We ran DFT (PBEsol) on rhombohedral Cs1 F6 Os1 (R3̄) (-1.5% uniaxial deformation along [11̄00]) and found that its lowest optical phonon frequency at Γ (imaginary shown as negative) is 47.41 cm⁻¹.
When orthorhombic ordered Si₀.₅Sn₀.₅O₂ (Cmmm) is calculated with DFT (PBEsol), the lowest optical phonon frequency at Γ (imaginary shown as negative) is 135.0 cm⁻¹, the mean phonon thermal conductivity κph at a temperature of 300 K is 30.48 W/mK and the average lattice thermal conductivity of the isotopically pure crystal at 300 K is 31.73 W/mK.
We ran EAM (force field) on MoFe3 (I4/mmm) (remark: doubtful: it relaxed to a cell whose proportions differ from the given one's by over 8%) and found that its lowest optical phonon frequency at Γ (imaginary shown as negative) is 125.8 cm⁻¹.
We ran rVV10 on tetragonal Bi2 Cu2 O2 S1 Se1 (P4mm) (-2.4% uniaxial deformation along [001]) and found that its lowest optical phonon frequency at Γ (imaginary shown as negative) is 40.52 cm⁻¹.